Computed values

r2SCAN+rVV10 shifted to the HSE06 gap predicts that monoclinic FeN2F2 [#12] has a n(0) of 1.47, a high-frequency dielectric constant of 2.16, a n(589 nm) of 1.48, an optical birefringence (λ → ∞) of 0.116, a birefringence at 589 nm of 0.119 and an Abbe no. of 66.
r2SCAN+rVV10 shifted to the HSE06 gap predicts that rhombohedral Rb3Y3PuS8 [#166] has a n(0) of 2.13, a high-frequency dielectric constant of 4.54, a n(589 nm) of 2.30, an optical birefringence (λ → ∞) of 0.178, a birefringence at 589 nm of 0.316 and a direct optical absorption onset E_onset at 1 μm⁻¹ of 2.20 eV.
r2SCAN+rVV10 shifted to the HSE06 gap predicts that monoclinic C13H14N4OS [#4] has a n(0) of 1.80, a high-frequency dielectric constant of 3.23, a n(589 nm) of 1.85, an optical birefringence (λ → ∞) of 0.268, a birefringence at 589 nm of 0.311 and an Abbe no. of 20.
r2SCAN shifted to the HSE06 gap gives orthorhombic BaSrSn [#62] a n(0) of 3.78, a high-frequency dielectric constant of 14.3, a n(589 nm) of 3.58, an optical birefringence (λ → ∞) of 0.186, a birefringence at 589 nm of 1.032 and a direct optical absorption onset E_onset at 1 μm⁻¹ of 0.48 eV.
r2SCAN shifted to the HSE06 gap+SOC gives Bi(SO3)F [P21/m] a n(0) of 1.86, a high-frequency dielectric constant of 3.46, a n(589 nm) of 1.92, an optical birefringence (λ → ∞) of 0.142, a birefringence at 589 nm of 0.155 and an Abbe no. of 20.
r2SCAN+rVV10 shifted to the HSE06 gap predicts that rhombohedral CsGeAt3 [#160] has a n(0) of 2.93, a high-frequency dielectric constant of 8.57, a n(589 nm) of 3.37, an optical birefringence (λ → ∞) of 0.030, a birefringence at 589 nm of 0.626 and a direct optical absorption onset E_onset at 1 μm⁻¹ of 0.86 eV.
r2SCAN+rVV10 shifted to the HSE06 gap gives TlCuRhBr6 [C2] a n(0) of 2.53, a high-frequency dielectric constant of 6.41, a n(589 nm) of 2.30, an optical birefringence (λ → ∞) of 0.178, a birefringence at 589 nm of 0.542 and a direct optical absorption onset E_onset at 1 μm⁻¹ of 1.45 eV.
r2SCAN+U shifted to the HSE06 gap predicts that NiTiAsO6 [P-31c] has a n(0) of 3.60, a high-frequency dielectric constant of 12.9, an optical birefringence (λ → ∞) of 2.434, a birefringence at 589 nm of 1.730, a direct optical absorption onset E_onset at 1 μm⁻¹ of 0.80 eV and a calculated absorption onset relative to the band gap of 0.05 eV.
r2SCAN+rVV10 shifted to the HSE06 gap gives monoclinic Pb(SH)Br [#12] a n(0) of 2.38, a high-frequency dielectric constant of 5.65, a n(589 nm) of 2.52, an optical birefringence (λ → ∞) of 0.063, a birefringence at 589 nm of 0.080 and an Abbe no. of 12.
r2SCAN shifted to the HSE06 gap gives CuInHfS3 [Cmcm] a n(0) of 3.08, a high-frequency dielectric constant of 9.46, a n(589 nm) of 3.49, an optical birefringence (λ → ∞) of 0.131, a birefringence at 589 nm of 0.241 and a direct optical absorption onset E_onset at 1 μm⁻¹ of 1.68 eV.
r2SCAN+rVV10 shifted to the HSE06 gap gives triclinic C10H20Cl2CuN4O10 [#2] a n(0) of 1.67, a high-frequency dielectric constant of 2.80, a n(589 nm) of 1.70, an optical birefringence (λ → ∞) of 0.288, a birefringence at 589 nm of 0.315 and an Abbe no. of 36.
r2SCAN+rVV10 shifted to the HSE06 gap predicts that stannite Ag2CdSnS4 has a n(0) of 2.53, a high-frequency dielectric constant of 6.42, a n(589 nm) of 2.69, an optical birefringence (λ → ∞) of 0.078, a birefringence at 589 nm of 0.264 and a direct optical absorption onset E_onset at 1 μm⁻¹ of 1.33 eV.
r2SCAN shifted to the HSE06 gap gives trigonal Li4P2S6 (lithium hexathiohypodiphosphate) [#164] a n(0) of 2.27, a high-frequency dielectric constant of 5.15, a n(589 nm) of 2.36, an optical birefringence (λ → ∞) of 0.228, a birefringence at 589 nm of 0.254 and an Abbe no. of 20.
r2SCAN shifted to the HSE06 gap predicts that orthorhombic MgTaNbO6 [#18] has a n(0) of 2.09, a high-frequency dielectric constant of 4.37, a n(589 nm) of 2.14, an optical birefringence (λ → ∞) of 0.083, a birefringence at 589 nm of 0.090 and an Abbe no. of 33.
r2SCAN+rVV10 shifted to the HSE06 gap gives tetragonal RaAu2F12 [#115] a n(0) of 1.68, a high-frequency dielectric constant of 2.84, a n(589 nm) of 1.72, an optical birefringence (λ → ∞) of 0.003, a birefringence at 589 nm of 0.008 and an Abbe no. of 24.
r2SCAN+U shifted to the HSE06 gap gives monoclinic Na3LiCrSbO6 [#5] a n(0) of 1.81, a high-frequency dielectric constant of 3.29, a n(589 nm) of 1.84, an optical birefringence (λ → ∞) of 0.086, a birefringence at 589 nm of 0.095 and an Abbe no. of 38.
r2SCAN shifted to the HSE06 gap predicts that elpasolite Cs2KInF6 [Fm-3m] has a n(0) of 1.48, a high-frequency dielectric constant of 2.19, a n(589 nm) of 1.49, an Abbe no. of 87, a direct optical absorption onset E_onset at 1 μm⁻¹ of 8.22 eV and a calculated absorption onset relative to the band gap of 0.39 eV.
r2SCAN shifted to the HSE06 gap predicts that Rb2CeCu3F12 [Cm] has a n(0) of 1.57, a high-frequency dielectric constant of 2.46, a n(589 nm) of 1.61, an optical birefringence (λ → ∞) of 0.055, a birefringence at 589 nm of 0.043 and an Abbe no. of 14.
r2SCAN shifted to the HSE06 gap+SOC predicts that trigonal NaTl(BF4)2 [#147] has a n(0) of 1.43, a high-frequency dielectric constant of 2.05, a n(589 nm) of 1.44, an optical birefringence (λ → ∞) of 0.002, a birefringence at 589 nm of 0.002 and an Abbe no. of 54.
r2SCAN shifted to the HSE06 gap gives orthorhombic LiGaSiO4 [#33] a n(0) of 1.60, a high-frequency dielectric constant of 2.56, a n(589 nm) of 1.61, an optical birefringence (λ → ∞) of 0.002, a birefringence at 589 nm of 0.002 and an Abbe no. of 67.
r2SCAN+rVV10 shifted to the HSE06 gap predicts that monoclinic ZnScInSe3 [#11] has a n(0) of 2.85, a high-frequency dielectric constant of 8.12, a n(589 nm) of 3.25, an optical birefringence (λ → ∞) of 0.065, a birefringence at 589 nm of 0.076 and a direct optical absorption onset E_onset at 1 μm⁻¹ of 2.30 eV.
r2SCAN shifted to the HSE06 gap gives monoclinic KNaV2O6 [#15] a n(0) of 1.87, a high-frequency dielectric constant of 3.48, a n(589 nm) of 1.91, an optical birefringence (λ → ∞) of 0.128, a birefringence at 589 nm of 0.130 and an Abbe no. of 25.
r2SCAN+rVV10 shifted to the HSE06 gap predicts that monoclinic KNaCeSe3 [#11] has a n(0) of 2.45, a high-frequency dielectric constant of 5.99, a n(589 nm) of 3.22, an optical birefringence (λ → ∞) of 0.266, a birefringence at 589 nm of 0.826 and a direct optical absorption onset E_onset at 1 μm⁻¹ of 2.01 eV.
r2SCAN+rVV10 shifted to the HSE06 gap predicts that triclinic C10H9N3OS [#2] has a n(0) of 1.87, a high-frequency dielectric constant of 3.51, a n(589 nm) of 1.95, an optical birefringence (λ → ∞) of 0.543, a birefringence at 589 nm of 0.641 and an Abbe no. of 14.